First-principles data

Formula & Symmetry & Case & Functional & Remark & Result \\
\hline
2H-WS$_{2}$ & - & defect pair of substitutional C on the S site and substitutional C on the S site, 2H polytype, at the measured lattice, charge -1, D3h symmetry, local vibrational mode: the highest of 5, shared by the defect's C and C, 2-fold degenerate & r2SCAN meta-GGA & - & proportion of the vibrational mode's kinetic energy carried by the other atom of the defect's C pair 0.48; fraction of the mode's kinetic energy on one of the two C atoms of the defect 0.46 \\
ordered Hf$_{0.5}$Zr$_{0.5}$O$_{2}$ & Pc, monoclinic & defect pair of substitutional Al on the Hf site and substitutional C on the O site, polar orthorhombic phase, Hf and Zr in alternate (001) planes, charge +3, at a 3-fold site of O, C1 symmetry, local vibrational mode: the 3rd highest of 3 & r2SCAN meta-GGA & may lie within the host's longitudinal optical band & squared amplitude of the normalised mass-weighted eigenvector on one O atom at a distance of 1.30 Å from the defect C 0.38; squared amplitude of the normalised mass-weighted eigenvector on one O atom at a distance of 1.29 Å from the defect C 0.36; KE(defect C)/KE(mode) 0.18; KE(defect Al)/KE(mode) 0.05 \\
GaN & - & defect pair of substitutional Sc on the Ga site and a Be interstitial, charge +2, Cs symmetry, local vibrational mode: the 3rd highest of 7, mostly of atoms other than the defect's Be, in a phonon gap & r2SCAN meta-GGA & - & squared amplitude of the normalised mass-weighted eigenvector on one N atom at a distance of 1.67 Å from the defect Be 0.34; squared amplitude of the normalised mass-weighted eigenvector on one N atom at a distance of 1.63 Å from the defect Be 0.32; squared amplitude of the normalised mass-weighted eigenvector on one N atom at a distance of 1.68 Å from the defect Be 0.07 \\
zinc-blende GaAs & F-43m & B on Ga's site next to interstitial H, charge +1, Cs symmetry, local vibrational mode: the 3rd highest of 6 & r2SCAN meta-GGA & the structure may be metastable in r2SCAN & KE(defect B)/KE(mode) 0.94; squared amplitude of the normalised mass-weighted eigenvector on one As atom at a distance of 1.54 Å from the defect H 0.04; angle of the mode eigenvector to a ⟨111⟩ axis at the defect's boron atom 6 ° \\
GaP & - & defect pair of substitutional N on the P site and substitutional O on the P site, charge 0, Cs symmetry, local vibrational mode: the 3rd highest of 5 & r2SCAN meta-GGA & - & KE(defect N)/KE(mode) 0.87; fraction of the mode's kinetic energy on a Ga atom 2.06 Å from the defect's N atom 0.04; angle of the mode eigenvector to a ⟨111⟩ axis at the defect's nitrogen atom 3 ° \\
zinc-blende InP & F-43m & Cd on In's site next to Si on In's site, charge 0, Cs symmetry, local vibrational mode: the 4th highest of 8 found about its light atoms, mostly of atoms other than the defect's Si, in a phonon gap & r2SCAN meta-GGA & further local modes may be missing & kinetic energy fraction of the mode localized on the larger contributor of the 2 P neighbors at 2.32 Å from the defect Si 0.33; squared amplitude of the normalised mass-weighted eigenvector on a P atom 2.32 Å from the defect Si, smaller of 2 such values 0.29; fraction of the mode's kinetic energy on a P atom 2.31 Å from the defect's Si atom 0.10; fraction of the mode's kinetic energy on a P atom 2.28 Å from the defect's Si atom 0.08; fractional contribution to the mode kinetic energy from an In atom in the neighbourhood of the defect 0.02 \\
bixbyite In2O3 & Ia-3 & Mg on In's site next to Si on In's site, charge 0, C1 symmetry, local vibrational mode: the 5th highest of 6 found about its light atoms, mostly of atoms other than the defect's Si and Mg, in a phonon gap & r2SCAN meta-GGA & the structure may be metastable in r2SCAN; further local modes may be missing; may lie within the host's longitudinal optical band & fractional contribution to the mode's kinetic energy from the larger contributor of 2 oxygen atoms 1.69 Å from the defect's silicon 0.04; kinetic energy distribution (KED) fraction for the more weakly contributing of 2 O atoms located 1.69 Å from the defect Si 0.03; squared amplitude of the normalised mass-weighted eigenvector on one O atom at a distance of 2.15 Å from the defect Mg 0.03 \\
Cu2O & Pn-3m & N on O's site next to interstitial H, charge 0, Cs symmetry, local vibrational mode: the highest of 5, mainly a stretch of N-H & r2SCAN meta-GGA & the structure may be metastable in r2SCAN & KE(defect H)/KE(mode) 0.94; KE(defect N)/KE(mode) 0.07; angle of the mode eigenvector to a ⟨100⟩ axis at the defect's hydrogen atom 18 ° \\
2H-MoS$_{2}$ & P6$_{3}$/mmc, hexagonal & defect pair of substitutional P on the S site and a Mo monovacancy, 2H polytype, at the measured lattice, charge -3, C1 but nearly Cs symmetry, local vibrational mode: the highest of 2, mainly a stretch of S-P & r2SCAN meta-GGA & the structure may be metastable in r2SCAN & squared amplitude of the normalised mass-weighted eigenvector on one S atom at a distance of 2.08 Å from the defect P 0.49; KE(defect P)/KE(mode) 0.46; fraction of the mode's kinetic energy on a Mo atom 2.46 Å from the defect's P atom 0.02; polar angle θ of the displacement relative to c (defect P) 20 ° \\
alpha-SnO & P4/nmm, tetragonal & defect pair of substitutional F on the O site and a H interstitial, charge 0, C2 but nearly C2v symmetry, local vibrational mode: the 2nd highest of 3 & r2SCAN meta-GGA & - & KE(defect H)/KE(mode) 0.95; KE(defect F)/KE(mode) 0.03; polar angle θ of the displacement relative to c (defect H) 1 ° \\
CuAu-I ordered In$_{0.5}$Ga$_{0.5}$As & - & defect pair of substitutional Be on the Ga site and a H interstitial, In and Ga in alternate (001) planes (the real alloy is mostly random), charge 0, Cs symmetry, local vibrational mode: the 2nd highest of 6 & r2SCAN meta-GGA & the cell may be too small & KE(defect Be)/KE(mode) 0.85; KE(defect H)/KE(mode) 0.09; squared amplitude of the normalised mass-weighted eigenvector on one As atom at a distance of 2.23 Å from the defect Be 0.04; polar angle θ of the displacement relative to c (defect Be) 38 ° \\
diamond (C) & - & defect pair of a substitutional O atom and a substitutional Sn atom, charge -1, C1 symmetry, local vibrational mode: the only one, mainly a stretch of C-O & r2SCAN meta-GGA & - & fraction of the mode's kinetic energy on a C atom 1.29 Å from the defect's O atom 0.50; KE(defect O)/KE(mode) 0.41; angle of the mode eigenvector to a ⟨111⟩ axis at the defect's oxygen atom 4 ° \\
beta-Ga2O3 & C2/m & Be on Ga's site next to C on O's site, charge +1, at a 4-fold site of Ga, 4-fold site of Ga and a 3-fold site of O, C1 symmetry, local vibrational mode: the 3rd highest of 3, shared by the defect's Be and C & r2SCAN meta-GGA & - & KE(defect Be)/KE(mode) 0.59; KE(defect C)/KE(mode) 0.20; squared amplitude of the normalised mass-weighted eigenvector on one O atom at a distance of 1.55 Å from the defect Be 0.12; squared amplitude of the normalised mass-weighted eigenvector on one O atom at a distance of 1.51 Å from the defect Be 0.05 \\
AlAs & - & defect pair of substitutional C on the As site and substitutional Si on the Al site, charge 0, C3v symmetry, local vibrational mode: the 2nd highest of 5 found about its light atoms, 2-fold degenerate & r2SCAN meta-GGA & further local modes may be missing & KE(defect C)/KE(mode) 0.84; proportion of the vibrational mode's kinetic energy carried by an Al neighbour 2.09 Å away from the C of the defect (greatest share of 3 such neighbours) 0.04; mode kinetic energy fraction on Al at 2.09 Å from the defect C atom (2nd highest value among 3 such neighbors) 0.04; mode kinetic energy fraction on Al at 2.09 Å from the defect C atom (3rd highest value among 3 such neighbors) 0.04; KE(defect Si)/KE(mode) 0.03 \\
ZnTe & F-43m & Al on Zn's site, charge +1, Td symmetry, local vibrational mode: the only one, 3-fold degenerate & r2SCAN meta-GGA & - & KE(defect Al)/KE(mode) 0.88; kinetic energy fraction of the mode localised on the largest contributor of the 4 Te neighbours at 2.65 Å from the defect Al 0.03; mode KE fraction on one Te at 2.65 Å from defect Al (2nd highest of 4 values) 0.03; fraction of the mode's kinetic energy on a Te atom 2.65 Å from the defect's Al atom (3rd largest fraction among 4 such atoms) 0.03; mode KE fraction on one Te at 2.65 Å from defect Al (4th highest of 4 values) 0.03 \\
4H-SiC & P6$_{3}$mc, hexagonal & defect pair of a Si antisite on the C site and a Si antisite on the C site, 4H polytype, charge 0, Cs symmetry, local vibrational mode: the 4th highest of 5, in a phonon gap & r2SCAN meta-GGA & - & KE(defect Si)/KE(mode) 0.21; fraction of the mode's kinetic energy on a nearby Si atom (larger contribution of 2 such atoms) 0.14; squared amplitude of the mode's normalized mass-weighted eigenvector on one Si atom 2.15 Å from the defect's Si 0.13; fraction of the mode's kinetic energy on one Si atom 2.14 Å from the defect Si (larger fraction of 2 such atoms) 0.09; fractional contribution of a nearby silicon atom to the kinetic energy of the mode (lesser of 2 such contributions) 0.09; mode localisation by kinetic energy fraction on the more weakly participating of 2 Si neighbours 2.14 Å from the defect's Si 0.07 \\